1. SrRu₂As₂ (space group No. 139), (1 0 0) surface plane, d_slab = 8.3 Å: LDA (remark: doubtful: it includes the strain energy of another functional's geometry) surface energy 1.69 J/m²
2. HfPtSe4 (space group C2/m), sheet, 1 layer: PBE+D3(BJ) electron affinity 4.54 eV
3. W (space group No. 223), (1 1 1) surface plane, d_slab = 8.4 Å: r²SCAN (remark: doubtful: it includes the strain energy of another functional's geometry) surface energy 3.89 J/m² [experimental value: W (Im-3m): mean surface energy 2.9 J/m²]
4. InGaSe₂ (space group No. 160), 2D slab, 1-layer slab: PBE+D3(BJ) cleavage energy 0.30 J/m²
5. In₂GaAlSb₄ (space group No. 25): PET-OMat-S (machine-learned potential) volume 33.2 Å³ per atom
6. Ni₂SiGe (space group No. 26): LDA density of states within about 0.4 eV of the Fermi level 0.309 states/eV per atom
7. SnSi₄C₅ (space group No. 156), bismuth substituting for tin, 1-in-4 replacement: GGA-PBEsol (remark: doubtful: the moment doesn't fit the electron count, so bands are partly filled on this k-mesh) theoretical widest gap near the Fermi level 0.311 eV, theoretical gap between filled and empty levels 0.000 eV
8. CdTeMoO₆ (space group No. 113), 2D slab, 2 layers thick: r2SCAN+D3(BJ) mean electron mass 1.10 electron masses
9. Zn₆SeSTe₄ (space group No. 5): GGA-PBEsol density 5.520 g/cm³, mean distance to the nearest neighbour 2.478 Å, lattice constant a 5.890 Å, lattice constant b 17.61 Å, lattice constant c 5.879 Å, β of the conventional cell 90.01 °
10. chalcopyrite AgGaSe2 (space group I-42d), S substituting for Se, 1 in 16: SevenNet-0 (machine-learned potential) substitution energy -0.07 eV
11. MnZnO₂ (space group No. 1), neutral missing oxygen atom (site 3 of 4), supercell of 32 atoms: revPBE net spin moment of the cell 0.000 μB, largest spin moment on one atom 4.336 μB
12. Bi2Sb2Se3Te3 (space group Cm), neutral Te vacancy (site 3 of 3), 30-atom cell: PBE+D3(BJ) mean outward shift of the defect site's first shell of neighbours -0.166 Å, largest shift of a host atom 0.262 Å